gas-phase dissociative electron attachment e⁻ + SeCl(OMe) → SeCl + OCH3⁻; PBE0-D3(BJ)//ωB97X-D3(BJ) (remark: not checked against measurements); thermochemical threshold at 0 K 0.81 eV
gas-phase dissociative ionization e⁻ + SiPhCl2 → SiCl2⁺ + Ph + 2 e⁻; B2GP-PLYP-D3(BJ)//ωB97X-D3(BJ) (remark: not checked against measurements); thermochemical threshold at 0 K 12.08 eV
process ZnCl(OH)(g) + e⁻ → Zn(OH)(g) + Cl⁺(g) + 2e⁻; r²SCAN-D4//ωB97X-D3(BJ) (remark: not checked against measurements); thermochemical threshold at 0 K 17.47 eV
gas-phase reaction e + SeO2F2 → SeO2F⁺ + F + 2e with rearrangement of the fragment ion; B2GP-PLYP-D3(BJ)//ωB97X-D3(BJ) (remark: not checked against measurements); thermochemical threshold at 0 K 14.16 eV
gas-phase dissociative ionization e⁻ + AsCl2(OtBu) → AsCl2 + OtBu⁺ (rearranged) + 2 e⁻; B2GP-PLYP-D3(BJ)//ωB97X-D3(BJ) (remark: not checked against measurements); thermochemical threshold at 0 K 9.03 eV
gas-phase dissociative ionization e⁻ + Ru(C6H6)(chd) → Ru(C6H6) + chd⁺ + 2 e⁻, chd: 1,3-cyclohexadiene; B2GP-PLYP-D3(BJ)//ωB97X-D3(BJ) (remark: not checked against measurements; the double hybrid and the other functionals disagree); thermochemical threshold at 0 K 12.03 eV
gas-phase dissociative electron attachment e⁻ + InH2Me → InH2 + CH3⁻; CCSD(T)//ωB97X-D3(BJ) (remark: not checked against measurements); thermochemical threshold at 0 K 2.68 eV
gas-phase dissociative ionization e⁻ + Al(vinyl)Cl2 → Al(vinyl)Cl⁺ + Cl + 2 e⁻; B2GP-PLYP-D3(BJ)//ωB97X-D3(BJ) (remark: not checked against measurements); thermochemical threshold at 0 K 12.01 eV
Cl⁻ production by DEA to gas-phase ScCl3(OH2) with ScCl2(OH2) as the neutral fragment; CCSD(T)//ωB97X-D3(BJ) (remark: not checked against measurements); thermochemical threshold at 0 K 1.85 eV
gas-phase dissociative ionization e⁻ + AlH2(nPr) → AlH(nPr) + H⁺ + 2 e⁻; CCSD(T)//ωB97X-D3(BJ) (remark: not checked against measurements); thermochemical threshold at 0 K 17.20 eV
gas-phase electron-impact dissociative ionization Al(NH3) + e⁻ → Al⁺ + NH3 + 2e⁻; ωB97M-V//ωB97X-D3(BJ) (remark: not checked against measurements; a structure keeps a stray imaginary mode); thermochemical threshold at 0 K 6.11 eV
gas-phase dissociative ionization e⁻ + SnCl4(SMe2) → SnCl3(SMe2)⁺ + Cl + 2 e⁻; PBE0-D3(BJ)//ωB97X-D3(BJ) (remark: not checked against measurements); thermochemical threshold at 0 K 10.05 eV
gas-phase dissociative electron attachment e⁻ + GeMe2(NMe2) → GeMe(NMe2) + CH3⁻; B2GP-PLYP-D3(BJ)//ωB97X-D3(BJ) (remark: not checked against measurements); thermochemical threshold at 0 K 1.47 eV
HfCl2(OAc)⁻ formation by electron attachment to gas-phase HfCl3(OAc) with loss of a neutral chlorine atom; r²SCAN-D4//ωB97X-D3(BJ) (remark: not checked against measurements); thermochemical threshold at 0 K 4.33 eV
process NiHF(g) + e⁻ → NiF(g) + H⁺(g) + 2e⁻; CCSD(T)//ωB97X-D3(BJ) (remark: not checked against measurements); thermochemical threshold at 0 K 16.39 eV
the gas-phase dissociative electron attachment e⁻ + Ge(vinyl)3 → Ge(vinyl)2 + C2H3⁻; ωB97M-V//ωB97X-D3(BJ) (remark: not checked against measurements); thermochemical threshold at 0 K 1.52 eV
the gas-phase dissociative ionization e⁻ + AlMe2(OH2) → AlMe(OH2) + CH3⁺ + 2 e⁻; r²SCAN-D4//ωB97X-D3(BJ) (remark: not checked against measurements); thermochemical threshold at 0 K 12.37 eV
gas-phase dissociative electron attachment e⁻ + MeCN → CN⁻ + CH3, parent molecule: acetonitrile; ωB97M-V//ωB97X-D3(BJ) (remark: not checked against measurements); thermochemical threshold at 0 K 1.35 eV
WF4(NH2)⁻ formation by electron attachment to gas-phase WF5(NH2) with loss of a neutral fluorine atom; r²SCAN-D4//ωB97X-D3(BJ) (remark: not checked against measurements); thermochemical threshold at 0 K 3.56 eV
gas-phase reaction e + IrF2(OH) → OH⁺ + IrF2 + 2e; ωB97M-V//ωB97X-D3(BJ) (remark: not checked against measurements); thermochemical threshold at 0 K 15.41 eV
CrO2Br⁻ formation by electron attachment to gas-phase CrO2Br2 with loss of a neutral bromine atom; r²SCAN-D4//ωB97X-D3(BJ) (remark: not checked against measurements; the double hybrid and the other functionals disagree); thermochemical threshold at 0 K -0.31 eV
I⁻ production by DEA to gas-phase TaI4 with TaI3 as the neutral fragment; CCSD(T)//ωB97X-D3(BJ) (remark: not checked against measurements; a ground state's spin is unsure); thermochemical threshold at 0 K 0.11 eV
dissociative electron ionisation of an isolated IrBr(CO) molecule into IrBr⁺, neutral CO and 2 outgoing electrons; B2GP-PLYP-D3(BJ)//ωB97X-D3(BJ) (remark: not checked against measurements); thermochemical threshold at 0 K 11.51 eV
gas-phase electron-impact dissociative ionization e + TiOI2 → TiI2⁺ + O + 2e; CCSD(T)//ωB97X-D3(BJ) (remark: not checked against measurements; some of this molecule's thresholds have a large triples correction); thermochemical threshold at 0 K 14.58 eV